formula  symmetry  system  functional  modulus of elasticity in shear [GPa]  Young's modulus of elasticity [GPa]  experiment
Cu₅Be₂Si₂BS₁₀  I4̄  -  DFT-r2SCAN  51  130  -
ScSbO₄  P2/c  -  DFT-r2SCAN  90  232  -
Cd3Se2S  Cc  -  r2SCAN+rVV10  15  41  -
α-SnSe  Pnma  -  DFT-r2SCAN  16  39  shear modulus 9.7 GPa (ultrasonic pulse echo), Young's modulus 39 GPa (α)
Ba3Ru2O10  P3  -  DFT-r2SCAN  16  41  -
Zr₃B₄N  P6̄m2  -  DFT-r2SCAN  205  482  -
Sc₂ZrBC₃  P4/mmm  -  DFT-PBEsol  89  230  -
BaIn₂P₂  R3̄m  -  r2SCAN+rVV10  34  86  -
Nb4SiC3  P63/mmc  -  DFT-r2SCAN  136  345  -
Zn₄PdO₅  P4₂/mmc  -  DFT-r2SCAN  37  103  -
TlBiP₂Se₆  P2₁  -  DFT-r2SCAN  9  22  -
MoRuP₈  P3̄1c  spin-restricted  DFT-r2SCAN  124  293  -
NbZn2Ga  Cmcm  -  DFT-r2SCAN  68  173  -
CsRbBi2  P212121  -  DFT-r2SCAN  5  13  -
Mg15CoO16  R-3m  -  r2SCAN+U  131  312  -
RbNi₂GaO₆  C2/m  -  r2SCAN+U  35  91  -
cesium tantalate  P4mm  -  DFT-r2SCAN  35  90  -
Cu₃GeO₄  R3m  -  DFT-r2SCAN  36  95  -
CsAsOF₂  P2₁2₁2₁  -  DFT-r2SCAN  11  28  -
Cu₂MgO₄  Pca2₁  -  DFT-r2SCAN  58  150  -
Na4Ga3Ti3O12I  P-43n  -  DFT-r2SCAN  17  46  -
wurtzite CuCl  P63mc  -  DFT-r2SCAN  10  28  CuCl (F-43m): shear modulus 8.9 GPa, Young's modulus 24.8 GPa
Ti₂InC  R3̄m  -  DFT-r2SCAN  97  234  -
CdIn4P4Se  R3m  -  r2SCAN+rVV10  29  76  -